Computed values

We ran DFT (PBEsol) on a (10-10) slab of Y2PtAs2 [P6_3mc] (t_film = 14.7 Å) and found that its average distance from each atom to its closest neighbor is 2.691 Å, its distance between the top and bottom atomic planes of the slab is 13.30 Å and its minimum interatomic distance is 2.403 Å.